Crystal  Space group  Theory  Remark  Excess enthalpy over a mechanical mixture of I4/mmm ZrTiAs and I4/mmm HfTiAs [meV per atom]
HfZrTi2As2  Cmcm  LDA  doubtful: it includes the strain energy of another functional's geometry  0.537